## 3C-SiC (space group F-43m), Fe on C's site, neutral, Fe relaxed off the site, like an interstitial beside a vacancy
r2SCAN + T-matrix results
remark: not checked against measurements
lowest resonant phonon-scattering frequency (sharp or broad, from the scattering phase shifts): 3.7 THz

## InP, carbon incorporated on the indium sublattice (C(In)), q = +1
HSE06 (partly with r2SCAN force constants) + T-matrix results
remark: not checked against measurements; the defect's scattering is probably a little low; a charged defect's resonance can depend on the cell's size
lowest resonant phonon-scattering frequency (sharp or broad, from the scattering phase shifts): 3.2 THz

## β-Si3N4, indium incorporated on the silicon sublattice (In(Si)), -3 charge state, In relaxes to an interstitial-like position next to the vacated site
PBEsol (partly with r2SCAN force constants) + T-matrix results
remark: not checked against measurements; the defect's scattering is probably a little low; a charged defect's resonance can depend on the cell's size; this method makes the pure crystal's conductivity far too high
lowest resonant phonon-scattering frequency (sharp or broad, from the scattering phase shifts): 2.5 THz

## wurtzite BeO (space group P63mc), Sb on Be's site, charge +1
HSE06 (partly with r2SCAN force constants) + T-matrix results
remark: not checked against measurements; the defect's scattering is probably a little low; a charged defect's resonance can depend on the cell's size
lowest resonant phonon-scattering frequency (sharp or broad, from the scattering phase shifts): 1.9 THz

## wurtzite AlN (space group P63mc), Ni on Al's site, charge -1, 2 unpaired electrons
HSE06 (partly with r2SCAN force constants) + T-matrix results
remark: not checked against measurements; the defect's scattering is probably a little low; a charged defect's resonance can depend on the cell's size; leaves out scattering by the defect's spin or reorientation; from a small supercell, whose images affect the defect strongly; the force constants are rough
lowest resonant phonon-scattering frequency (sharp or broad, from the scattering phase shifts): 3.4 THz

## rhombohedral ZnInGaO4 (space group R3m), boron substitutional on zinc, ordered model, charge +1
HSE06 (partly with r2SCAN force constants) + T-matrix results
remark: not checked against measurements; the defect's scattering is probably a little low; a charged defect's resonance can depend on the cell's size; the real, disordered material conducts heat much less well
lowest resonant phonon-scattering frequency (sharp or broad, from the scattering phase shifts): 2.2 THz

## MgO, nickel incorporated on the magnesium sublattice (Ni(Mg)), q = +2
PBEsol (partly with r2SCAN force constants) + T-matrix results
remark: not checked against measurements; the defect's scattering is probably a little low; a charged defect's resonance can depend on the cell's size
lowest resonant phonon-scattering frequency (sharp or broad, from the scattering phase shifts): 12 THz

## diamond (C), substitutional indium impurity (In(C)), charge state +1, 2 unpaired electrons
PBEsol (partly with r2SCAN force constants) + T-matrix results
remark: not checked against measurements; leaves out scattering by the defect's spin or reorientation; rough, as its spin state depends on the k-points
lowest resonant phonon-scattering frequency (sharp or broad, from the scattering phase shifts): 5.2 THz

## m-ZrO2, nickel interstitial (Ni(i)), q = +2
PBEsol (partly with r2SCAN force constants) + T-matrix results
remark: not checked against measurements; the defect's scattering is probably a little low; a charged defect's resonance can depend on the cell's size; the host's anharmonic force constants fit less well than usual
lowest resonant phonon-scattering frequency (sharp or broad, from the scattering phase shifts): 4.3 THz

## GaSb, silicon incorporated on the antimony sublattice (Si(Sb)), q = -1
r2SCAN + T-matrix results
remark: not checked against measurements; the defect's scattering is probably a little low; a charged defect's resonance can depend on the cell's size
lowest resonant phonon-scattering frequency (sharp or broad, from the scattering phase shifts): 2.7 THz

## zinc-blende GeSi (space group F-43m), V on Si's site, ordered model, charge -1, 2 unpaired electrons
PBEsol (partly with r2SCAN force constants) + T-matrix results
remark: not checked against measurements; leaves out scattering by the defect's spin or reorientation; from a small supercell, whose images affect the defect strongly; the real, disordered material conducts heat much less well
lowest resonant phonon-scattering frequency (sharp or broad, from the scattering phase shifts): 2.1 THz

## cubic BAs (space group F-43m, cubic), fluorine incorporated on the arsenic sublattice (F(As)), spin-1/2 defect with net charge +1, F in an off-center position
HSE06 (partly with r2SCAN force constants) + T-matrix results
remark: not checked against measurements; leaves out scattering by the defect's spin or reorientation; from a small supercell, whose images affect the defect strongly
lowest resonant phonon-scattering frequency (sharp or broad, from the scattering phase shifts): 3.3 THz

## BN (space group F-43m), P on B's site, neutral
r2SCAN + T-matrix results
remark: not checked against measurements
lowest resonant phonon-scattering frequency (sharp or broad, from the scattering phase shifts): 9.7 THz

## diamond-cubic Ge (space group Fd-3m), interstitial Ni, neutral
r2SCAN + T-matrix results
remark: not checked against measurements; rough, as an atom is too loosely held to be harmonic
lowest resonant phonon-scattering frequency (sharp or broad, from the scattering phase shifts): 1.5 THz

## monoclinic Ga2O3, hydrogen interstitial (H(i)), q = +1
r2SCAN + T-matrix results
remark: not checked against measurements; the defect's scattering is probably a little low; a charged defect's resonance can depend on the cell's size
lowest resonant phonon-scattering frequency (sharp or broad, from the scattering phase shifts): 5.1 THz

## ZnSe, beryllium incorporated on the zinc sublattice (Be(Zn)), electrically neutral
HSE06 (partly with r2SCAN force constants) + T-matrix results
remark: not checked against measurements; a lower structure may have been missed; this charge state may not be the stable one
lowest resonant phonon-scattering frequency (sharp or broad, from the scattering phase shifts): 3.1 THz

## InN, oxygen interstitial (O(i)), +1 charge state with 1 unpaired e⁻
PBEsol (partly with r2SCAN force constants) + T-matrix results
remark: not checked against measurements; the defect's scattering is probably a little low; a charged defect's resonance can depend on the cell's size; leaves out scattering by the defect's spin or reorientation; from a small supercell, whose images affect the defect strongly; the host's gap nearly or wholly closes in this functional; rough, as an atom is too loosely held to be harmonic
lowest resonant phonon-scattering frequency (sharp or broad, from the scattering phase shifts): 2.0 THz

## α-Al2O3, phosphorus interstitial (P(i)), q = -1
r2SCAN + T-matrix results
remark: not checked against measurements; the defect's scattering is probably a little low; a charged defect's resonance can depend on the cell's size
lowest resonant phonon-scattering frequency (sharp or broad, from the scattering phase shifts): 4.1 THz

## tetragonal GeO2, nitrogen incorporated on the oxygen sublattice (N(O)), q = -1
PBEsol (partly with r2SCAN force constants) + T-matrix results
remark: not checked against measurements; the defect's scattering is probably a little low; a charged defect's resonance can depend on the cell's size
lowest resonant phonon-scattering frequency (sharp or broad, from the scattering phase shifts): 8.6 THz

## GaAs, sodium incorporated on the gallium sublattice (Na(Ga)), q = -2
PBEsol (partly with r2SCAN force constants) + T-matrix results
remark: not checked against measurements; the defect's scattering is probably a little low; a charged defect's resonance can depend on the cell's size; rough, as an atom is too loosely held to be harmonic
lowest resonant phonon-scattering frequency (sharp or broad, from the scattering phase shifts): 1.1 THz

## wurtzite GaN (space group P63mc), Bi on Ga's site, charge +2
PBEsol (partly with r2SCAN force constants) + T-matrix results
remark: not checked against measurements; the defect's scattering is probably a little low; a charged defect's resonance can depend on the cell's size; from a small supercell, whose images affect the defect strongly
lowest resonant phonon-scattering frequency (sharp or broad, from the scattering phase shifts): 2.9 THz

## m-HfO2, tungsten incorporated on the hafnium sublattice (W(Hf)), q = +2
HSE06 (partly with r2SCAN force constants) + T-matrix results
remark: not checked against measurements; the defect's scattering is probably a little low; a charged defect's resonance can depend on the cell's size; the change in the bonds probably reaches beyond the atoms calculated; the host's anharmonic force constants fit less well than usual
lowest resonant phonon-scattering frequency (sharp or broad, from the scattering phase shifts): 8.0 THz